DFT results

Formula	Case	Theory	Remark	Result
clean Cu(111)	reaction SiMe3(OMe) → SiMe3* + OMe* (SiMe3(OMe) = methoxytrimethylsilane), A = 0.88 nm², P = 10 Pa	transition-state theory on rev-vdW-DF2//r2SCAN+rVV10	this method missed its lab check on sticking probabilities; the product can fall back, so it assumes a further step that takes 1 s; with estimated vibrations	log10 of the net rate per site in s⁻¹, ignoring competing reactions (150 °C) -16.5; log10 of the net rate per site in s⁻¹, ignoring competing reactions (250 °C) -16.1; log10 of the net rate per site in s⁻¹, ignoring competing reactions (350 °C) -15.8; log10 of the net rate per site in s⁻¹, ignoring competing reactions (450 °C) -15.6
amorphous WO3 slab with a surface OH density of 4.1 per nm², modeling the native oxide on tungsten	reaction HfCp(NMe2)3 → Hf(C5H5)(NMe2)2* + NMe2* (HfCp(NMe2)3 = (cyclopentadienyl)tris(dimethylamido)hafnium), A = 1.46 nm², P = 10 Pa	transition-state theory on r2SCAN+rVV10	this method missed its lab check on sticking probabilities; one patch of a glass that a learned potential made; with estimated vibrations	log10 of the prefactor of the reaction from the adsorbed state in s⁻¹ (250 °C) 13.1; log10 of the rate constant of the reaction from the adsorbed state in s⁻¹ (250 °C) 9.9